## monoclinic CuRuO2 [P2_1/m]
r²SCAN+U results
formation energy with respect to competing phases: 112 meV atom⁻¹

## Hf3Ni3Bi3Sb [R3c]
r²SCAN+rVV10 results
remark: with spin-orbit coupling
formation energy with respect to competing phases: 102 meV atom⁻¹

## trigonal LiSc4B4O2N [P-3m1]
DFT (PBEsol) results
formation energy with respect to competing phases: 43 meV atom⁻¹
DOS at the Fermi level: 0.15 per eV per atom

## Pd5Cu2In2 [Cmcm]
DFT (r2SCAN) results
formation energy with respect to competing phases: 15 meV atom⁻¹
DOS at the Fermi level: 0.27 per eV per atom

## tetragonal NaBO2 [I-42d]
hybrid DFT (HSE06) results
formation energy with respect to competing phases: 81 meV atom⁻¹

## trigonal Li3PtGe2 [P-3m1]
DFT (r2SCAN) results
formation energy with respect to competing phases: 39 meV atom⁻¹
DOS at the Fermi level: 0.18 per eV per atom

## orthorhombic LiGe [Cmcm]
DFT (r2SCAN) results
formation energy with respect to competing phases: 42 meV atom⁻¹
DOS at the Fermi level: 0.22 per eV per atom

## rhombohedral Hf6WO6N6 [R-3]
DFT (r2SCAN) results
formation energy with respect to competing phases: 71 meV atom⁻¹

## hexagonal Ba2C12HF [P-6m2]
DFT (r2SCAN) results
formation energy with respect to competing phases: 6 meV atom⁻¹

## rhombohedral YAgO2 [R-3m]
DFT (r2SCAN) results
formation energy with respect to competing phases: -6 meV atom⁻¹

## rhombohedral Na5Ca2N [R-3m]
DFT (r2SCAN) results
formation energy with respect to competing phases: 6 meV atom⁻¹

## trigonal Ga4Si2As2TeSe3 [P3m1]
vdW-DF3-opt2 results
formation energy with respect to competing phases: 33 meV atom⁻¹